Calculations on Al3GaN3P [Cm] (+3% biaxial strain in the (010) plane, other dimensions held) with r2SCAN yield a density of states within about 0.2 eV of the Fermi level of 0.056 states/eV per atom, an energy relative to the unstrained cell of 23.95 meV/atom and a mean in-plane stress, positive in tension of 9.173 GPa.

With WC, we obtain for WRuCoNi [Pmmm] (+3% biaxial strain in the (001) plane, other dimensions held) a density of states within about 0.2 eV of the Fermi level of 0.775 states/eV per atom, a mean Fermi velocity of 2.622 10⁵ m/s, a spin polarisation near the Fermi level of -31.18 % and a largest spin moment on one atom of 0.674 μB.

With PBEsol, we obtain for Ru2WV3 [P4/mmm] a formation energy of -0.22 eV per atom.

Calculations on Mo2RuNi [I4/mmm] with PBEsol yield a lowest optical phonon at the zone centre (negative if imaginary) of 169.9 cm⁻¹, a resistivity from phonons at 300 K (in the basal plane) of 8.666 μΩ cm, a resistivity from phonons at 300 K (along c) of 11.16 μΩ cm, an electron-phonon coupling constant λ of 0.418 and an electrons' mean free path at 300 K of 9.384 nm.

Calculations on TaNb3Mo4 [Pmm2] with PBEsol yield a volume of 16.7 Å³ per atom.

Calculations on W2CaBaO8 [I-4m2] with r2SCAN (remark: without LO-TO splitting) yield a highest zone-center phonon of 985 cm⁻¹.

Calculations on In2S2Se [Imm2] with M06-SX yield a theoretical band gap of 1.41 eV.

Calculations on AgCu3Nb6 [Amm2] (-0.75% biaxial strain in the (010) plane) with BLYP yield a density of states within about 0.2 eV of the Fermi level of 0.612 states/eV per atom.

Calculations on W3Nb2MoRu3Ni3 [P-1] with r2SCAN+rVV10 yield a volume of 14.0 Å³ per atom.

With GW (G0W0@PBEsol), we obtain for CdBeMg4Te6 [Cm] a theoretical band gap of 3.21 eV.

Calculations on SrHgSi [P63/mmc] with PBEsol yield a lowest optical phonon at the zone centre (negative if imaginary) of 42.27 cm⁻¹.

Calculations on Al4GaAsSb4 [R3m] (-3% biaxial strain in the (0001) plane) with r2SCAN yield a lowest optical phonon at the zone centre (negative if imaginary) of 38.31 cm⁻¹.